DFT results

Mg2STe in R3m, +1.5% isotropic strain within the (0001) plane
functional: LAK
E(ε) − E(0): 3.537 meV atom⁻¹
avg. in-plane stress (+ = tension): 1.282 GPa

K2MnCl4Br2 in I4/mmm
functional: r2SCAN+SOC
hole effective mass (harmonic mean over directions): 1.373 mₑ
largest single-site spin moment (m_max): 3.132 μ_B
maximum absolute local orbital moment: 0.004 μ_B

SrMgSi4 in P6/mmm
functional: DFT-HSE06
volume per atom: 19.5 Å3/atom

Sr2LuWO6 in C2/m, +6.75% shear strain between [100] and [010]
functional: DFT-PBEsol
lowest optical phonon frequency at Γ (imaginary shown as negative): 60.08 1/cm

Zn7S4Se3 in R3m
functional: PET-OMat-S (machine-learned potential)
second-order elastic constant C44: 26.18 GPa
Poisson's ratio (Voigt–Reuss–Hill average): 0.290
longitudinal sound velocity vl (polycrystalline): 4.784 km s⁻¹
transverse wave speed cT in a polycrystalline solid: 2.604 km s⁻¹
Debye temperature ΘD from the average sound velocity: 310.3 K

MgCdSSe in P3m1, -1% isotropic strain within the (0001) plane
functional: DFT (LDA)
calculated band-gap energy: 1.31 eV

CdSn3Se4 in Pm-3m
functional: DFT-PBEsol
longitudinal sound velocity vl (polycrystalline): 3.828 km s⁻¹
transverse wave speed cT in a polycrystalline solid: 2.038 km s⁻¹
Debye temperature ΘD from the average sound velocity: 231.0 K

GeSbTe3 in R-3
functional: PET-OMat-S+D3(BJ) (machine-learned potential)
E_form: -0.08 eV per atom

GaB2P3 in P3m1
functional: rMS-RPBEl
volume per atom: 14.4 Å3/atom

BaHfBi2 in R-3m
functional: PET-OMat-S (machine-learned potential)
second-order elastic constant C44: 37.75 GPa
Poisson's ratio (Voigt–Reuss–Hill average): 0.272
longitudinal sound velocity vl (polycrystalline): 2.924 km s⁻¹
transverse wave speed cT in a polycrystalline solid: 1.637 km s⁻¹
Debye temperature ΘD from the average sound velocity: 166.5 K

Ca2HfZrN4 in P2/m
functional: DFT (LDA)
remark: doubtful: the gap is so narrow that the bands may be inverted
conduction-band effective mass: 0.22 mₑ

Nb3Fe3Ni3InGa2 in Imm2
functional: DFT-HSE06
E_form: -0.15 eV per atom